Computed values

Calculations on HfI4 (space group C2/c) with HSE06 yield a calculated minimum direct energy gap of 2.86 eV, a calculated Eg^SOC of 2.55 eV and a calculated SOC-corrected minimum direct gap of 2.55 eV.

Calculations on triclinic C13H8N4O (space group P-1) with HSE06 yield a calculated minimum direct energy gap of 4.25 eV and a calculated Eg^SOC of 4.22 eV.

With r²SCAN+U, we obtain for Ce2Ti2O7 (space group Fd-3m) a calculated minimum direct energy gap of 0.80 eV.

With HSE06, we obtain for Ca3Ag2Br8 (space group C2/m) a calculated minimum direct energy gap of 4.38 eV and a calculated Eg^SOC of 4.32 eV.

With r²SCAN+rVV10, we obtain for triclinic C7H11NO5 (space group P-1) a calculated minimum direct energy gap of 2.96 eV.

With HSE06, we obtain for PmInSnBr6 (space group P-31c) (remark: 4f levels left out) a calculated minimum direct energy gap of 3.42 eV, a calculated Eg^SOC of 3.23 eV and a calculated SOC-corrected minimum direct gap of 3.28 eV.

With HSE06, we obtain for monoclinic C15H11BF2N2 (space group C2/c) a calculated minimum direct energy gap of 2.33 eV and a calculated Eg^SOC of 2.33 eV.

Calculations on rhombohedral GdSb5O12 (space group R-3m) with HSE06 yield a calculated minimum direct energy gap of 4.93 eV and a calculated Eg^SOC of 4.57 eV.

With HSE06, we obtain for C18H18ClFeN (space group P-1) a calculated minimum direct energy gap of 4.12 eV and a calculated Eg^SOC of 4.00 eV.

With r²SCAN+rVV10, we obtain for C11H16N4O2S (space group P-1) a calculated minimum direct energy gap of 3.30 eV.

Calculations on monoclinic Rb2KUBr6 (space group C2/m) with HSE06 yield a calculated minimum direct energy gap of 2.87 eV.

With HSE06, we obtain for monoclinic BiIn3S6 (space group P21/m) a calculated minimum direct energy gap of 2.38 eV, a calculated Eg^SOC of 1.97 eV and a calculated SOC-corrected minimum direct gap of 2.03 eV.